First-principles data

- InAs, vanadium at the In position, neutral, 2 unpaired electrons: DFT (r2SCAN) separation between the vanadium atom and each of its 4 nearest arsenic atoms 2.50 angstrom
- KTaO3 [Pm-3m], cubic perovskite structure, in shear on (110) along [1-10], other stresses relaxed: DFT (r2SCAN) (remark: past the first instability in r2SCAN) strain perpendicular to the slip plane at a shear strain of 1.4% 0.0 %, strain perpendicular to the slip plane at a shear strain of 3.5% 0.2 %, strain perpendicular to the slip plane at a shear strain of 7% 0.7 %, strain perpendicular to the slip plane at a shear strain of 10.5% 1.6 %, strain perpendicular to the slip plane at a shear strain of 14% 2.8 %, strain perpendicular to the slip plane at a shear strain of 17.5% 4.3 %
- hydroxyl-covered monoclinic HfO2(-111) with OH densities of 2.3 nm⁻² (terminal) and 2.3 nm⁻² (bridging), surface Hf atom (bonded to 6 O, and to O of the adsorbate; 1.6 Å below the adsorbate-free surface's top heavy atom) beside the adsorbed product of the step O-H* + O-Ga(OH)2* → (O)2Ga(OH)* + H2O (earlier: GaMe3 binds at O-H and loses Me as CH4, then H2O replaces the grafted group's Me with OH, releasing CH4 (twice)), coverage 0.76 per nm²: PBEsol ΔSCF on r2SCAN+rVV10 geometries (remark: its lab check passed, but had no case like this; the product may have lower forms; less sure for a transition metal in a compound) hafnium 4f7/2 core-electron binding energy shift (ΔCEBE) from the same level in the substrate 0.26 eV
- CdI2-type CaBr2 antiparallel bilayer on the sliding pathway from AbC AcB to AbC BaC, sites lettered from the bottom, anions in capitals: optB86b-vdW (remark: not checked against measurements; sensitive to the choice of valence shells) interlayer adhesion energy 13.56 meV Å⁻², interlayer slip barrier 15.35 meV per unit cell, energy barrier per unit area for interlayer sliding 1.003 meV Å⁻², maximum shear stress along the interlayer sliding path 210 MPa
- adsorbate-free Ir(111), band of the symmetric Pt-C stretch of CH3 bonded to Pt (one mode per cell) at the reacting site after the step Pt(MeCp)Me3 → C9H15Pt* + H* (Pt(MeCp)Me3 dissociates at a C-H bond of the ring's methyl), 1.0 nm² cell: rev-vdW-DF2 (remark: the product may have lower forms) ⟨d⟩ of the stretching bonds 2.058 angstrom
- Al(C2H5)3_ad → Al(C2H5)2_ad + C2H5_ad on Cl-precovered RuAl(100) (Al-term., 5.6 Cl_ad/nm²), 1.07 nm² cell: RPBE//rev-vdW-DF2 (remark: the search may have missed a lower arrangement of the layer) E_a from the adsorbed reactant 0.21 eV
- ZnF2(110) with an extra ZnF2 formula unit, ligand transfer F* + SiHCl(CH3)2 → Cl* + SiHF(CH3)2, which hands Cl to the added Zn atom (originally bonded to 5 F), 1.65 nm² cell: r2SCAN+rVV10 (remark: this method missed its lab check on barriers) forward activation barrier starting from the adsorbed reactant 0.50 eV, relative energy of the transition state, with the separated reactants as zero -0.58 eV, reverse activation energy from the adsorbed products 0.92 eV
- bare Rh(111), band of the skeletal bend at B bonded to two F and two Rh (mixed with the symmetric B-F stretch of F bonded to B; the higher in wavenumber of 2 such; one mode per cell) at the reacting site before the step F* + BF2* → BF3 (earlier: BF3 dissociates at its bond to F), 1.0 nm² cell: DFT (PBEsol) (remark: not checked against measurements) IR intensity per cell with the field normal to the surface 13 km/mol
- reaction Al(N(CH3)2)* → Al* + N(CH3)2* on Al/Rh-terminated RhAl(110) precovered with 4.0 Cl per nm², 1.01 nm² cell: RPBE//rev-vdW-DF2 (remark: the barrier may be too high, as the path starts above the reactants' lowest state; the layer rearranges into a higher form than its reference, and a lower one may exist) E_a from the adsorbed reactant 2.17 eV, transition-state destabilization relative to the clean surface, both energies referenced to the gas (positive = less stable) 0.56 eV
- MgZn3Se4 [P-43m], interstitial Co, an ordered alloy: DD-RSH-CAM (remark: a lower state may be missing; this method missed its lab check on levels) no-phonon line energy for hole trapping by the defect in charge state +1 2.00 eV, lattice relaxation energy for hole capture by the +1 charge state 0.63 eV, vertical emission energy for radiative hole capture by the +1 state 1.37 eV, luminescence band width at 300 K for capture of a hole by the defect with charge +1 0.43 eV
- a-In-Ga-O (cation ratio In:Ga = 1:2), In atom (bonded to 5 O; 3.91 Å from the defect) at an O vacancy (charge +2; the missing O was bonded to 1 In and 2 Ga; nearest metals Ga at 1.8 Å, In at 2.1 Å, Ga at 2.6 Å, Ga at 3.2 Å and In at 3.3 Å): DFT (r2SCAN) (remark: not checked against measurements; a learned potential made the glass; includes a lasting rearrangement of the glass; without the cell's charged background, about 0.2 eV higher per unit of positive charge; with the core hole its sign may differ) initial-state In 1s core-level shift (CLS) from the mean In binding energy in the defect-free film 0.06 eV, In 1s binding energy shift in the initial-state approximation, relative to the same atom without the defect 0.19 eV
- bare monoclinic ZrO2(-111), band of the rock of CH3 bonded to Si (the higher in wavenumber of 2 such; 3 modes per cell) at the reacting site after the step SiMe3(NMe2) → SiMe3* + NMe2*, 1.3 nm² cell: r2SCAN+rVV10 (remark: such values missed their lab check in r2SCAN+rVV10; the product may have lower forms) harmonic frequency ω of the band's lowest-frequency mode 826 1/cm, maximum harmonic wavenumber among the band's modes 851 1/cm, harmonic infrared absorption frequency for surface-normal polarisation 837 1/cm, ν̃_harm for in-plane polarised light 846 1/cm
- monoclinic Ga2O3, Zr–vacancy complex (Zr_Ga–Va_Ga), on the Ga site with 4 O neighbours at a mean 1.84 Å and the Ga site with 4 O neighbours at a mean 1.84 Å, net spin 1 μB at charge -1 and 0 μB at charge -2, in a metastable form at charge -1: hybrid DFT (HSE06) (remark: it has rearranged away from the named sites; one charge is never the lowest (negative U); such energies were too low in their lab check) vertical PL energy, conduction band electron captured by the defect at q = -1 1.37 eV, Franck-Condon photoionization energy for electron release from charge -2 3.81 eV
- α-cristobalite SiO2(101) surface with a single-silanol density of 4.9 nm⁻², reaction O-GaMe2* + O3 → O-GaMe(OOOMe)* (oxidant's insertion; following O-H* + GaMe3 → O-GaMe2* + CH4; the grafted Ga is bonded to one O and one OH of the surface), 1.63 nm² cell: r2SCAN+rVV10 (remark: the saddle covers only a later part of the step; the saddle may be that of another motion) R(Ga-O) in the transition-state geometry, new bond 1.88 angstrom, R(C-O) in the transition-state geometry, new bond 2.86 angstrom, transition-state interatomic distance of the Ga–C bond broken in the reaction 3.06 angstrom, minimum possible magnitude of the imaginary frequency at the saddle point 52 1/cm
- c-In2O3, Ga–W complex (Ga_In–W_In), charge +3, on the In site with 6 O at 2.13 to 2.23 Å, atom: O with 1 Ga at 2.05 Å, 1 W at 2.10 Å, 2 In at 2.30 to 2.35 Å and 1 O at 2.56 Å, 2.1 Å from the defect: HSE06 ΔSCF on r2SCAN geometries (remark: such values missed their lab check) ΔBE(O 1s) vs. defect-free bulk 1.46 eV
- ordered In0.25Al0.75P [P-43m], Rh at the Al position (Rh_Al), an ordered alloy: DFT (r2SCAN) d_min(Rh–P), q = +2 2.28 angstrom, off-center displacement of Rh (charge state +2) 0.01 angstrom, d_min(Rh–P), q = +1 2.31 angstrom, off-center displacement of Rh (charge state +1) 0.02 angstrom
- a-In–Ga–Zn–O with cation ratio In:Ga:Zn = 2:3:1, In atom (bonded to 5 O; 3.00 Å from the defect) at an O vacancy (charge +2; the missing O was bonded to 1 In, 1 Ga and 1 Zn; nearest metals Zn at 2.3 Å, In at 2.4 Å, Ga at 2.6 Å, In at 3.0 Å and In at 3.2 Å): HSE06 on r2SCAN geometries (remark: such values missed their lab check, which had only other elements; a learned potential made the glass; includes a lasting rearrangement of the glass; the sign means little, as η is near 1) C_Q(¹¹⁵In) 123 MHz
- a-In-Ga-O (cation ratio In:Ga = 3:1), In atom (bonded to 5 O; to 6 O without the defect; 2.76 Å from the defect) at interstitial H (charge +1; as a hydroxyl; nearest metals In at 2.7 Å, In at 2.7 Å, In at 2.8 Å, In at 2.9 Å and In at 3.0 Å): HSE06 on r2SCAN geometries (remark: such values missed their lab check, which had only other elements; a learned potential made the glass; includes a lasting rearrangement of the glass; the sign means little, as η is near 1) C_Q(¹¹⁵In) -238 MHz
- Al(CH3)2Cl on N(CH3)2-covered, Al-terminated Al3Ta(110) (N(CH3)2 coverage 3.6 nm⁻²), 1.4 nm² cell: r2SCAN+rVV10//rev-vdW-DF2 (remark: the same calculation in rev-vdW-DF2 missed its lab check on clean surfaces) surface binding energy of the adsorbate, E_b (negative if bound) -0.96 eV, change in E_ads with respect to the pristine surface (positive = less strongly bound) 0.74 eV
- amorphous InGaZnO4, Ga atom (bonded to 4 O; 2.55 Å from the defect) at interstitial H (charge -1; as a hydroxyl; nearest metals Ga at 2.6 Å, Ga at 2.7 Å, In at 2.9 Å, Ga at 3.0 Å and Ga at 3.4 Å): LAK on r2SCAN geometries (remark: such values missed their lab check; a learned potential made the glass; metals trap two of the electrons, and in HSE06 such forms are almost never as stable as charge +1; includes a lasting rearrangement of the glass; the sign means little, as η is near 1) ⁷¹Ga C_Q 24.8 MHz
- a-In–Ga–Zn–O with cation ratio In:Ga:Zn = 1:1:4, Zn atom (neighbours O at 1.91, 1.98, 2.07, 2.07 and 2.19 Å; nearest metal Zn at 2.83 Å), defect-free, quenched sample 6: LAK ΔSCF on r2SCAN geometries (remark: not checked against measurements; a learned potential made the glass) Zn 2p core-level binding energy shift relative to the Zn average in the defect-free film -0.54 eV
- a-Ga-Zn-O (cation ratio Ga:Zn = 1:2), O atom (bonded to 2 Ga and 2 Zn at 1.86 to 2.45 Å), defect-free, quenched sample 4: r2SCAN with semicore states (remark: such values missed their lab check; a learned potential made the glass) electric quadrupole coupling constant C_Q of the O-17 nucleus -3.66 MHz
- a-In-Ga-O (cation ratio In:Ga = 1:5), O atom (neighbours Ga at 1.85 Å (which has 4 O), Ga at 1.88 Å (4 O), Ga at 1.97 Å (4 O); 2.48 Å from the defect) at an O vacancy (charge +2; the missing O was bonded to 4 Ga; nearest metals Ga at 2.1 Å, Ga at 2.3 Å, Ga at 2.4 Å, Ga at 2.7 Å and Ga at 3.1 Å), 1 eV broadening, energy scale calibrated to ZnO's measured peak: LAK with a full core hole on r2SCAN geometries (remark: not checked against measurements; a learned potential made the glass; includes a lasting rearrangement of the glass) O K-edge XANES peak height (absolute cross section, peak 1 of 4) 1.03 Mb, absolute height of the 2nd of 4 peaks in the oxygen K-edge absorption spectrum 1.11 Mb, O K-edge XANES intensity at the top of peak 3 of 4 (as a cross section) 0.55 Mb, O K-edge absorption cross section at the 4th of 4 peaks 0.36 Mb
- GaN, Mo interstitial (Mo_i), charge +4, atom: Ga with 4 N at 1.84 to 2.13 Å, 1 Mo at 2.44 Å and 3 Ga at 2.59 to 2.69 Å, 2.4 Å from the defect: PBEsol ΔSCF on r2SCAN geometries (remark: such values missed their lab check, which had only other elements) ΔBE(Ga 2p) vs. defect-free bulk 1.98 eV